At the r2SCAN+rVV10 level, NbLaSe$_{4}$ in P-1, no. 2 shows an E$_{f}$ of -1.45 eV per atom.